First-principles data

crystal, system, theory, remark, internuclear distance of the molybdenum-oxygen bond [Å], shortest Mo–Mo bond length [Å], longest Mo–Mo bond length [Å], Mo(surface)-Cl(adsorbate) bond distance [Å]
"Mo(110), with half a layer of O in threefold hollows (2×1)", "surface Mo atom (bonded to O and 10 Mo, and to Cl of the adsorbate; 1.1 Å below the adsorbate-free surface's top heavy atom; one of 2 alike) beside reacted SiMe3Cl (split into C3H9Si (on O) and Cl (on Mo)), coverage 0.89 per nm²", r²SCAN+rVV10, other products may be lower, 2.08, 2.60, 3.24, 2.67